## monoclinic ZrHf₂SSe₃Te₂ (Cm)
rev-vdW-DF2 results
density of states within about 0.4 eV of the Fermi level: 0.194 states/eV per atom
energy of mixing from Hf3SSe3Te2 and Zr3SSe3Te2 in the Cm structure: -0.302 meV/atom

## hexagonal AlBaGe (P6̄m2)
DFT (r2SCAN) results
density of states within about 0.4 eV of the Fermi level: 0.468 states/eV per atom

## Hf3ZrN (Pm-3m), neutral Hf vacancy, 35-atom cell
DFT (r2SCAN) results
density of states within about 0.4 eV of the Fermi level: 0.878 states/eV per atom

## Nb2Rh9Zn (P4/mmm), Ti substituting for Nb, 12.5% Ti
DFT-PBEsol results
density of states within about 0.4 eV of the Fermi level: 0.869 states/eV per atom

## hexagonal Ti₂CAs (P6₃/mmc), Al_As, 25% Al
LAK results
density of states within about 0.4 eV of the Fermi level: 0.505 states/eV per atom

## tetragonal CuPd₅Mg₄ (P4/mmm), Ag_Pd (next to 4 Cu, 4 Mg and 6 Pd), 1 in 20
DFT (r2SCAN) results
density of states within about 0.4 eV of the Fermi level: 0.292 states/eV per atom

## tetragonal ZnY₂Sb₄ (P4̄m2)
DFT (LDA) results
density of states within about 0.4 eV of the Fermi level: 0.310 states/eV per atom

## copper, Mn_Cu, 12.5% Mn
DFT (LDA) results
density of states within about 0.4 eV of the Fermi level: 0.558 states/eV per atom
spin polarisation near the Fermi level: -51.38 %
net spin moment of the cell: 3.763 μB
largest spin moment on one atom: 3.284 μB

## monoclinic Ga₁₀Rh₃IrBa₂ (Cm)
DFT-PBEsol results
density of states within about 0.4 eV of the Fermi level: 0.454 states/eV per atom
energy of mixing from BaIr2Ga5 and BaRh2Ga5 in the Immm structure: -0.148 meV/atom

## La2Rh4Ga3Al (C222), Si substituting for Ga (5-fold site), 1 in 9
r2SCAN+D3(BJ)-ATM results
density of states within about 0.4 eV of the Fermi level: 0.518 states/eV per atom

## monoclinic SnPt₂Sb₃ (Pm), Pb_Sb (site 3 of 3), 16.7% Pb
DFT-PBEsol results
density of states within about 0.4 eV of the Fermi level: 0.311 states/eV per atom

## Ti4CuNi (P4/mmm)
BEEF-vdW results
density of states within about 0.4 eV of the Fermi level: 0.813 states/eV per atom